Task: estimate the r2SCAN result for BaAg2Al (R-3m) (on the lattice of BaCu2Al).
Answer: average nearest-neighbor distance 2.759 Å and mean distance between the silver site and the 6 closest atoms 2.673 Å

Q: What does r2SCAN+D3(BJ) give for Sc2GeS4 (R-3m) (at the lattice parameters of Sc2GeSe4)?
A: The average nearest-neighbor distance is 2.465 Å and the mean distance between the sulfur site and the 3 closest atoms is 2.470 Å.

Task: estimate the r2SCAN result for NbRuSi (P4/nmm) (on the lattice of NbCoSi).
Answer: average nearest-neighbor distance 2.437 Å and mean distance between the ruthenium site and the 12 closest atoms 2.567 Å

Q: What does r2SCAN give for InAlBP3 (P3m1) (at the lattice parameters of InAlBAs3)?
A: The average nearest-neighbor distance is 2.293 Å and the mean distance between the P site and its first-shell neighbors is 2.417 Å.

Task: estimate the r2SCAN result for RbO2Cl (Cmcm) (+1.8% shear deformation between [001] and [100]).
Answer: average nearest-neighbor distance 1.915 Å, shortest Cl–X distance (X in the first shell) 1.573 Å and distance from Cl to its farthest first-shell neighbor 1.573 Å

Task: estimate the r2SCAN result for B19 WIr (Pmma) (-2.25% biaxial strain in the (010) plane, other dimensions held).
Answer: average nearest-neighbor distance 2.675 Å, shortest Ir–X distance (X in the first shell) 2.675 Å and distance from Ir to its farthest first-shell neighbor 2.766 Å

Task: estimate the r2SCAN result for Si-III ((111) biaxial strain, ε∥ = +1%, ε⊥ = 0).
Answer: average nearest-neighbor distance 2.321 Å, shortest Si–X distance (X in the first shell) 2.318 Å and distance from Si to its farthest first-shell neighbor 2.415 Å

Task: estimate the r2SCAN result for NbW2Au3 (P4/mmm) (at the lattice parameters of NbW2Ir3).
Answer: average nearest-neighbor distance 2.771 Å and mean distance between the gold site and the 12 closest atoms 2.781 Å

Task: estimate the r2SCAN+D3(BJ) result for AsSeBr (P21/m) (at the lattice parameters of AsSeCl).
Answer: average nearest-neighbor distance 2.600 Å and mean distance between the bromine site and the 3 closest atoms 2.846 Å

Task: estimate the r2SCAN+rVV10 result for Mo3Se3S2Te (P1) (at the lattice parameters of Hf3Se3S2Te).
Answer: average nearest-neighbor distance 2.471 Å and mean distance between the molybdenum site and the 6 closest atoms 2.613 Å

Task: estimate the r2SCAN result for GaAlS2Se (Cm) ((100) biaxial strain, ε∥ = +1%, ε⊥ = 0).
Answer: average nearest-neighbor distance 2.267 Å, shortest Ga–X distance (X in the first shell) 2.211 Å and distance from Ga to its farthest first-shell neighbor 2.436 Å

Task: estimate the r2SCAN+D3(BJ) result for InGa3Te3Se (P3m1) ((0001) biaxial strain, ε∥ = +1.5%, ε⊥ = 0).
Answer: average nearest-neighbor distance 2.601 Å, shortest Se–X distance (X in the first shell) 2.668 Å and distance from Se to its farthest first-shell neighbor 2.668 Å

Task: estimate the HSE06 result for LiGaSSe (I212121) ((010) biaxial strain, ε∥ = -3%, ε⊥ = 0).
Answer: average nearest-neighbor distance 2.326 Å and distance from Ga to its farthest first-shell neighbor 2.380 Å

Task: estimate the r2SCAN result for Zn2Ge (Fm-3m) (on the lattice of Zn2Si).
Answer: average nearest-neighbor distance 2.529 Å and mean distance between the germanium site and the 8 closest atoms 2.529 Å

Q: What does HSE06 give for Zn2TiSnO6 (R3) (on the lattice of Zn2TiGeO6)?
A: The average nearest-neighbor distance is 1.907 Å and the mean distance between the tin site and the 6 closest atoms is 2.013 Å.

Q: What does r2SCAN give for CaHg (Cmcm) (at the lattice parameters of CaZn)?
A: The average nearest-neighbor distance is 2.982 Å and the mean distance between the mercury site and the 2 closest atoms is 2.923 Å.

Q: What does r2SCAN give for BaS3 (Aea2) (uniaxially strained by +2.4% along [010], zero transverse strain)?
A: The average nearest-neighbor distance is 2.348 Å, the shortest Ba–X distance (X in the first shell) is 3.154 Å and the distance from Ba to its farthest first-shell neighbor is 3.536 Å.

Q: What does HSE06 give for BaAu2P4 (Fddd) (+2% biaxial strain in the (010) plane, other dimensions held)?
A: The average nearest-neighbor distance is 2.429 Å, the shortest Au–X distance (X in the first shell) is 2.380 Å and the distance from Au to its farthest first-shell neighbor is 2.380 Å.

Q: What does r2SCAN give for TiS2 (C2/m) (at the lattice parameters of ZrS2)?
A: The average nearest-neighbor distance is 2.430 Å and the mean distance between the titanium site and the 6 closest atoms is 2.523 Å.

Task: estimate the r2SCAN+D3(BJ) result for HfSn2S4Se2 (Cm) ((001) biaxial strain, ε∥ = +2.4%, ε⊥ = 0).
Answer: average nearest-neighbor distance 2.589 Å, shortest S–X distance (X in the first shell) 2.531 Å and distance from S to its farthest first-shell neighbor 2.729 Å

Q: What does r2SCAN give for monoclinic Ga2O3 (uniaxially strained by +2% along [010], zero transverse strain)?
A: The average nearest-neighbor distance is 1.869 Å, the shortest O–X distance (X in the first shell) is 1.838 Å and the distance from O to its farthest first-shell neighbor is 2.107 Å.

Task: estimate the r2SCAN result for AgGa (P-6m2) (remark: doubtful).
Answer: average nearest-neighbor distance 2.805 Å and cell length c 4.438 Å

Q: What does HSE06 give for CsTl2I3 (P-3m1) (on the lattice of CsK2I3)?
A: The average nearest-neighbor distance is 3.643 Å and the mean distance between the thallium site and the 6 closest atoms is 3.602 Å.

Q: What does r2SCAN give for Mg2Co3Ga (R-3m) (+2% biaxial strain in the (0001) plane, other dimensions held)?
A: The average nearest-neighbor distance is 2.614 Å, the shortest Ga–X distance (X in the first shell) is 2.474 Å and the distance from Ga to its farthest first-shell neighbor is 2.474 Å.